DFT results

We ran r2SCAN on r2SCAN+rVV10 geometries on an I atom (bonded to Hf, and to Ge of the surface; I-Hf 2.75 Å, I-surface Ge 2.90 Å) of intact adsorbed HfI4 on bare (100)-oriented germanium surface with asymmetric dimers in a primitive (2×2) pattern (coverage 0.78 per nm²) and found that its Bader charge of I (ground state) is -0.41 e, its Bader charge of I (with the core hole, counting its charge) is 0.09 e and its adsorbate's gain of Bader electrons with the core hole (which overstates the charge transfer) is 0.35.

We ran r2SCAN on r2SCAN+rVV10 geometries on an I atom (in I2Ti; bonded to Ti, and to Ni of the surface; one of 2 alike) of reacted TiI4 (split into I2Ti (on Ni and Si), I (on Si) and I (on Ni)) on bare NiSi(010), in the setting Pnma, whose b is the shortest axis (coverage 0.89 per nm²) (remark: the thin slab distorts; the surface is metastable, as it has a lower form; other products may be lower) and found that its Bader charge of I (ground state) is -0.43 e, its Bader charge of I (with the core hole, counting its charge) is 0.02 e, its adsorbate's gain of Bader electrons with the core hole (which overstates the charge transfer) is 0.71 and its range of the initial-state I 3d5/2 shifts over the like atoms (highest less lowest) is 0.10 eV.

We ran r2SCAN on r2SCAN+rVV10 geometries on an I atom (bonded to Ta; one of 5 alike) of intact adsorbed TaI5 on α-cristobalite SiO₂(101) surface with 4.9 single silanol groups per nm² (coverage 0.61 per nm²) and found that its Bader charge of I (ground state) is -0.33 e, its Bader charge of I (with the core hole, counting its charge) is 0.15 e, its adsorbate's gain of Bader electrons with the core hole (which overstates the charge transfer) is 0.09 and its range of the initial-state I 3d5/2 shifts over the like atoms (highest less lowest) is 0.53 eV.

We ran r2SCAN meta-GGA on I migration by the interstitial mechanism in TiC (space group Fm-3m) (at rest I takes a site of C and pushes that atom out, at the highest saddle for diffusion in three dimensions, I next to 4 Ti and 4 C, host Ti/C displaced off the lattice sites) and found that its Bader charge of I is -0.47 e and its Bader volume of I is 22.3 Å³.